DFT results

Task: estimate the WC result for Ga2Ru4Sc3Hf3 (space group I4/mmm) (remark: doubtful: it includes the strain energy of another functional's geometry).
Answer: Sc3Ru2Ga–Hf3Ru2Ga mixing energy (P4/mmm endmembers as reference) -51.27 meV per atom